- SnHgMg₂S₃Te (Imm2): DFT-r2SCAN (remark: doubtful: the cell and its end members may not have kept one structure) mixing energy relative to Hg₂Mg₂S₃Te and Sn₂Mg₂S₃Te in the P4mm structure 5.983 meV atom⁻¹
- Sn₃HgMg₄S₆Te₂ (I4mm): DFT-PBEsol (remark: doubtful: the cell and its end members may not have kept one structure) mixing energy relative to Hg₂Mg₂S₃Te and Sn₂Mg₂S₃Te in the P4mm structure -6.982 meV atom⁻¹